Formula & System & Method & Remark & ²H NMR quadrupolar coupling parameter C_Q [MHz] & Quadrupolar asymmetry parameter η$_{Q}$ \\
\hline
InGaZnO$_{4}$ (amorphous, low density, 5.53 g/cm³) & H atom (neighbours Ga at 1.63 Å (which has 3 O), Zn at 1.79 Å (4 O); nearest O at 2.59 and 2.59 Å) at an O vacancy holding one H (charge +1; as H on metal; the missing O was bonded to 1 Ga and 2 Zn; nearest metals Ga at 1.7 Å, Zn at 1.8 Å, Zn at 2.4 Å, Zn at 3.3 Å and Zn at 3.4 Å) & LAK on r²SCAN geometries & such values missed their lab check, which had only other elements; a learned potential made the glass & 0.081 & 0.14 \\